Calculated properties

Within optB86b-vdW on r2SCAN geometries, Ca migration by the vacancy mechanism in Re (P63/mmc) (on Re's site, paired with a vacancy of Re) (remark: the same calculation in r2SCAN missed its lab check on differences between solutes; may not be converged with the cell's size) is found to have a Q with thermal equilibrium vacancies of 4.17 eV and a diffusion activation energy at constant vacancy concentration of 0.83 eV.